Calculated properties

formula; space group; case; theory; remark; result
Cu2SiS3; No. 36; neutral S vacancy (VS), 8b lattice site, (x, y, z) = (0.16, 0.18, 0.38), S-rich chemical potential limit; DFT (r2SCAN); -; "formation energy before relaxation 3.64 eV; net magnetic moment change Δμ 0.0 μ_B"
Hf3GeO8; P-43m; neutral Hf vacancy, Hf-rich; DFT (r2SCAN); -; "formation energy before relaxation 19.01 eV; net magnetic moment change Δμ 2 μ_B"
orthorhombic Sr2Si; Pnma; neutral Si vacancy, Si-rich; DFT (r2SCAN); -; "formation energy before relaxation 2.60 eV; net magnetic moment change Δμ 1.9 μ_B"
β-mercuric chromate; -; neutral O vacancy (VO), at (0.24, 0.47, 0.25), Wyckoff 8g, in the O-rich regime; DFT (r2SCAN); -; "formation energy before relaxation 3.48 eV; net magnetic moment change Δμ 0.0 μ_B"
C9H17NO6; No. 4; neutral H vacancy (VH), lattice site 2a (0.38 0.03 0.48), μ_H at the H-rich limit; r2SCAN+rVV10; -; "formation energy before relaxation 2.03 eV; net magnetic moment change Δμ 1 μ_B"
ScFeSi; No. 62; neutral Fe vacancy (VFe), Fe-rich; DFT (r2SCAN); -; "formation energy before relaxation 2.05 eV; net magnetic moment change Δμ 2.7 μ_B"
Sr4Bi2O; I4mm; neutral Sr vacancy, site 4b at 0 0.5 0.16, Sr-rich; r2SCAN+rVV10; -; "formation energy before relaxation 4.66 eV; net magnetic moment change Δμ 0.0 μ_B"
W2Se3S; P-6m2; neutral W vacancy, site 1a at 0 0 0, W-rich; r2SCAN+rVV10; -; formation energy before relaxation 5.68 eV
Zn4Te3Se; P-43m; neutral Te vacancy, Te-rich; r2SCAN+rVV10; -; "formation energy before relaxation 4.38 eV; net magnetic moment change Δμ 0.0 μ_B"
Sr5Ir3O12; No. 189; neutral O vacancy (VO), 3f site (0.79, 0, 0), under O-rich conditions; DFT (r2SCAN); -; "formation energy before relaxation 3.81 eV; net magnetic moment change Δμ 0.3 μ_B"
L12 Mn3Ge; -; neutral Ge vacancy (VGe), Ge-rich; DFT (r2SCAN); ends as Mn on Ge's site beside a vacancy of Mn; "formation energy before relaxation 3.14 eV; net magnetic moment change Δμ 0.1 μ_B"
La4Mg7Ge6; No. 12; neutral La vacancy (VLa), Wyckoff 4i, x = 0.23, y = 0, z = 0.11, lanthanum-rich growth; DFT (r2SCAN); -; "formation energy before relaxation 2.80 eV; net magnetic moment change Δμ -2.1 μ_B"